the gas-phase dissociative ionization e⁻ + GaCl2(OPh) → GaCl(OPh) + Cl⁺ + 2 e⁻ was studied in B2GP-PLYP-D3(BJ)//ωB97X-D3(BJ) (remark: not checked against measurements), where its minimum energy thermochemically required for the reaction at 0 K equals 17.02 eV. Within PBE0-D3(BJ)//ωB97X-D3(BJ), the SiHFCl⁻ + H dissociation channel of electron attachment to an isolated SiH2FCl molecule (remark: not checked against measurements) is found to have a minimum energy thermochemically required for the reaction at 0 K of 1.82 eV.